We ran HSE06 hybrid DFT on a Cd substitutional on Ga in Ga2MgSiN4 (space group #121) (1/10 substitution) and found that its substitution energy is 4.4 eV.
When Pt substituting for Co in CaRuCoSi2 (space group I-4m2) (1 in 5) is calculated with r2SCAN-L (remark: doubtful: it includes the strain energy of another functional's geometry), the substitution energy is -1.2 eV.
We ran r2SCAN meta-GGA on an I substitutional on Te (site 3 of 3) in Cu2SiTe3 (space group #9) (1/18 substitution) and found that its substitution energy is 0.8 eV.
We ran HSE06 hybrid DFT on a Cd substitutional on Ag in AgPt2Mg4 (space group #166) (1/4 substitution) (remark: doubtful: it includes the strain energy of another functional's geometry) and found that its substitution energy is 0.1 eV.
When a Si substitutional on Ge (next to 1 Ni, 3 Ru and 5 Ti) in NiRuTi2Ge2 (space group #31) (1/8 substitution) is calculated with DFT (PBEsol), the substitution energy is -0.7 eV.
We ran r2SCAN+SOC on a Sb substitutional on Sn in fluorite-type Sn2Pt (1/16 substitution) (remark: doubtful: it includes the strain energy of another functional's geometry) and found that its substitution energy is 0.5 eV.
When an Ir substitutional on Si (site 1 of 3) in β′-Mg9Si5 (1/10 substitution) is calculated with r2SCAN meta-GGA, the substitution energy is 0.2 eV.
When a Cu substitutional on Hg (site 4 of 4) in Zn3Hg4Te7 (space group #8) (1/12 substitution) is calculated with HSE06 hybrid DFT, the substitution energy is 0.4 eV.
We ran DFT (PBEsol) on a Ti substitutional on Ta in M-type TaGdO4 (space group #15) (1/4 substitution) and found that its substitution energy is 2.1 eV.
When an Y substitutional on Mo in D019 Co3Mo (space group #194) (1/6 substitution) is calculated with BEEF-vdW (remark: doubtful: it includes the strain energy of another functional's geometry), the substitution energy is 0.9 eV.
We ran DFT (PBEsol) on B substituting for O (site 1 of 2) in CaNi4O8 (space group R-3m) (1 in 16) and found that its substitution energy is 1.6 eV.
When a Se substitutional on P in chalcopyrite CdGeP2 (1/16 substitution) is calculated with AM05 (remark: doubtful: it includes the strain energy of another functional's geometry), the substitution energy is 0.3 eV.
We ran r2SCAN meta-GGA on a W substitutional on Mo (site 1 of 3) in Mo3Ti5N4 (space group #25) (1/6 substitution) and found that its substitution energy is 0.3 eV.
When a Zn substitutional on In in InTi2Hf (space group #123) (1/8 substitution) is calculated with HSE06 hybrid DFT, the substitution energy is 0.4 eV.
When a Pd substitutional on Au in AuPt3Hf4 (space group #6) (1/4 substitution) is calculated with r2SCAN+rVV10, the substitution energy is -0.3 eV.
When Ga substituting for Cd in CsMg2Cd2As3 (space group Pmmm) (1 in 8) is calculated with MACE-MPA-0 (machine-learned potential), the substitution energy is 0.1 eV.